Simulation summary

MnFe2Ni (space group C2/m), +1% equibiaxial strain in (001)
functional: PBEsol
remark: doubtful
longest distance from Ni to its first shell of neighbours: 2.477 Å
strain normal to the (001) plane: -0.718 %

FeCoNi2 (space group Pmm2), +1.2% equibiaxial strain in (100)
functional: PBEsol
longest distance from Ni to its first shell of neighbours: 2.522 Å
strain normal to the (100) plane: -1.435 %